DFT (r2SCAN) predicts that ZnTh2N2 (I4/mmm) has a total magnetic moment per atom of 0.00 μB per atom.
DFT (r2SCAN) gives GdBi2AuO6 (P2/m) a total magnetic moment per atom of 0.00 μB per atom.
r²SCAN+rVV10 gives the (0001) surface plane of BaAs4O6Te (P6/mmm, #191) an ionisation energy I at the semilocal level of 5.06 eV and an electron affinity (semilocal DFT) of 4.06 eV.
HSE (33% exact exchange) with PBEsol spin-orbit shift predicts that lithium-doped CuI containing 20 mol% CuBr, with a dopant concentration of 10^16.5 cm⁻³, grown at 350 °C and anion share 1 has an acceptor ionisation energy of 0.167 eV.
band alignment (HSE06, as a correction to r²SCAN+rVV10) predicts that the (0001) surface plane of CdCa2Br6 (R-3, #148) (against: CdTe) has a ΔEc relative to CdTe (HSE06, most stable surface) of 0.70 eV, a HSE06 valence band offset (hole barrier) from CdTe at the most stable surface of 2.33 eV and a minimum band offset relative to CdTe (HSE06) of 0.70 eV.
DFT (r2SCAN) gives ZrO2: monoclinic ZrO2 with 3 O removed, in charge state +1, structure c5dd57 an E − E_initial of -0.41 eV.
band alignment in G0W0 (on r²SCAN's bands) predicts that the (001) surface plane of NbO2Cl (P2_1/m, #11) has an ionization energy (G0W0) of 9.35 eV and a depth of the G0W0 quasiparticle conduction band edge below the vacuum level of 4.90 eV.
PBE gives the Σ7(21-30) grain boundary of zirconium doped with two nickel atoms a grain boundary formation energy of -0.703 J/m^2 and an energy change on solute segregation of -1.71 eV per solute.